Formula  System  Functional  Remark  Trap energy ET − EV for the +2/0 transition, with respect to the a-Si3N4 valence band [eV]  E_CBM(a-Si3N4) − ε(+2/0) [eV]  Trap energy ET − EV for the +2/0 transition, with respect to the a-SiO2 valence band [eV]  E_CBM(a-SiO2) − ε(+2/0) [eV]  Trap energy ET − EV for the +1/0 transition, with respect to the a-Si3N4 valence band [eV]  E_CBM(a-Si3N4) − ε(+1/0) [eV]
interstitial C near the interface of SiO2 on Si3N4  1.3 Å into the amorphous SiO2 from interface 2, bonded to 1 N + 1 O + 1 Si at charge +2, bonded to 1 O + 2 Si at charge -2  HSE06  one site in one model; one charge is only metastable; the defect moves or rebonds away from this site; its depth differs with its charge; this method missed its lab check  -0.04  4.48  2.30  5.17  -0.58  5.03